Computed values

HSE06 on r2SCAN geometries run on InGaZnO4 (amorphous, low density, 5.53 g/cm³), O atom (bonded to 2 In and 1 Ga; 3.19 Å from the defect) at an O vacancy holding one H (charge +1; as H on metal; the missing O was bonded to 2 In, 1 Ga and 1 Zn; nearest metals Ga at 1.8 Å, In at 2.2 Å, In at 2.6 Å, Zn at 3.6 Å and Zn at 3.7 Å) (remark: such values missed their lab check; a learned potential made the glass; includes a lasting rearrangement of the glass) finished: ¹⁷O quadrupolar coupling constant C_Q = 3.66 MHz
LAK on r2SCAN geometries run on non-crystalline In2O3, O atom (bonded to 4 In; 3.74 Å from the defect) at interstitial H (charge -1; as a hydroxyl; nearest metals In at 2.6 Å, In at 2.7 Å, In at 3.0 Å, In at 3.1 Å and In at 3.2 Å) (remark: such values missed their lab check; a learned potential made the glass; it may ionize in a larger cell; metals trap two of the electrons, and in HSE06 such forms are almost never as stable as charge +1; includes a lasting rearrangement of the glass) finished: ¹⁷O quadrupolar coupling constant C_Q = -2.27 MHz